DFT results

Q: What does MACE-MPA-0 (machine-learned potential) give for cubic LaCrF$_{6}$ (Fm$\bar{3}$m, no. 225)?
A: The Hill shear modulus is 30.02 GPa, the isotropic Young's modulus in the Voigt–Reuss–Hill (VRH) scheme is 79.07 GPa, the C$_{11}$ is 177.1 GPa, the C$_{12}$ is 19.52 GPa, the C$_{44}$ is 13.62 GPa and the polycrystalline Poisson's ratio ν (Hill average) is 0.317.